Simulation summary

crystal; space group; method; remark; energy of formation [eV per atom]; expt.
Au4Li3; Immm; PET-MAD-S 1.6 (machine-learned potential); -; -0.48; -
Sc3Rh2Ag; P4/mmm; DFT-r2SCAN; -; -0.82; -
V2Pt3S3Se7; Cm; rVV10; -; -0.48; -
ordered Sn0.5Ge0.5Te; R3m; r2SCAN+rVV10; -; -0.11; -
Cr3W3B8; P-1; DFT-PBEsol; -; -0.40; -
AcLaS4; Cm; DFT-r2SCAN; -; -2.14; -
Zr4NiZn3; P4/mmm; DFT-r2SCAN; -; -0.30; -
Co6CuNi7; P3m1; DFT-PBEsol; -; 0.01; -
FeTi2Si2; P4/mbm; DFT-r2SCAN; -; -0.67; -
CdGeK2Se4; I-42m; DFT-HSE06; -; -0.91; -
Ba2CaO6U; P21/c; DFT-PBEsol; -; -3.19; Ba2CaO6U (perovskite type): formation enthalpy = -3295.8 kJ/mol (298.15 K, solution calorimetry)
BaCuBi; I41md; MACE-MPA-0 (machine-learned potential); -; -0.53; -
AgAuLa4Li2O4Se4; I-42m; DFT-HSE06; -; -2.39; -
Cu4NiRh; P4/mmm; DFT-PBEsol; -; 0.05; -
Co5Cu2; C2/m; DFT-r2SCAN; -; 0.07; -
Cr3Nb6VZr2; Cmmm; DFT-HSE06; -; 0.36; -
Ba3MoO6; R-3; r2SCAN+rVV10; doubtful: it includes the strain energy of another functional's geometry; -2.85; -
GeNi6Te2; I4mm; DFT-PBEsol; -; -0.24; -
O9Si2SnZn3; C2; DFT-PBEsol; -; -1.96; -
KAg2PSe4; I-42m; r2SCAN+rVV10; -; -0.46; -
Cd2OSe; Cmc21; DFT-PBEsol; -; -0.73; -
In2S4Te; I4/m; DFT-r2SCAN; -; -0.52; -
Ag4CdGe2S7; Cc; DFT-HSE06; -; -0.40; -
Cu2GeS3; Cmc21; DFT-PBEsol; -; -0.37; Cu2GeS3 (Cc): formation enthalpy = -226 kJ/mol (298 K, EMF)
CoHf3In2Zr3; P-62m; DFT-PBEsol; -; -0.25; -
Hf2IrPd; Cmcm; DFT-HSE06; doubtful: it includes the strain energy of another functional's geometry; -0.96; -
Ba3MnSb2O6; P-3m1; DFT-r2SCAN; -; -2.17; -
CoFe10Mn2Ni; Amm2; DFT-r2SCAN; doubtful: it includes the strain energy of another functional's geometry; 0.23; -
Al2CaZn4; I4/mmm; optB86b-vdW; doubtful: it includes the strain energy of another functional's geometry; -0.16; -
Al3N2P; Cmc21; DFT-PBEsol; -; -1.08; -
AsLa8P3Se4; C2; DFT-PBEsol; -; -1.86; -
AsKLi2; Pmmn; DFT-HSE06; -; -0.68; -